Computed values

When Au substituting for Mo (6-fold site) in β′-MoO3 in P21/c (1 in 8) is calculated with DFT (PBEsol), the substitution energy is 11.0 eV.
When Ge substituting for In in BaMgPt2In in I-4m2 (1 in 5) is calculated with r²SCAN+SOC, the density of states within about 0.4 eV of the Fermi level is 0.465 states/eV per atom.